Relaxed structures from a DFT study of a free-standing 0.66 nm thick (112) film of NbP (I41md); 6 atomic layers, unlike faces with the top one Nb-terminated, with 3.4 H atoms/nm² adsorbed in an ordered layer on the top face

They can include metastable forms, forms that only their symmetry keeps from distorting, and reference structures, such as a clean host or a free molecule. Many lattices were held, and may come from another functional.

A film (1 H, 6 Nb and 6 P atoms), relaxed in PBEsol:
13
Lattice="4.7377 0 0 0 6.2069 0 0 0 19.7" pbc="T T F"
P 2.46 0.955 7.434
P 1.185 4.067 7.399
Nb 0.064 1.867 7.869
Nb 3.594 4.968 7.86
P 0.04 0.107 9.572
P 3.594 3.193 9.564
Nb 2.416 0.972 10.013
Nb 1.208 4.062 9.958
P 1.137 2.226 11.909
P 2.425 5.32 11.864
Nb 3.555 3.098 11.959
Nb 0.044 6.124 11.988
H 1.133 0.617 13.237

A film (1 H, 6 Nb and 6 P atoms), relaxed in PBEsol:
13
Lattice="4.7377 0 0 0 6.2069 0 0 0 19.7" pbc="T T F"
P 2.487 0.821 7.369
P 1.233 3.915 7.353
Nb 0.09 1.722 7.828
Nb 3.634 4.827 7.809
P 3.65 3.053 9.538
P 0.071 6.147 9.532
Nb 2.442 0.832 9.926
Nb 1.272 3.935 9.913
P 2.446 5.267 11.778
P 1.286 2.164 11.869
Nb 3.702 3.147 11.954
Nb 0.069 6.106 11.952
H 0.077 4.434 12.915

A film (1 H, 6 Nb and 6 P atoms), relaxed in r2SCAN:
13
Lattice="4.7377 0 0 0 6.2069 0 0 0 19.7" pbc="T T F"
P 2.51 0.764 7.465
P 1.22 3.874 7.484
Nb 0.091 1.677 7.945
Nb 3.634 4.78 7.969
P 3.655 2.997 9.687
P 0.076 6.11 9.694
Nb 2.451 0.788 10.058
Nb 1.286 3.894 10.07
P 1.288 2.129 11.939
Nb 0.016 0.014 12.129
Nb 3.664 2.967 12.128
P 2.428 5.227 12.069
H 3.694 1.32 13.143
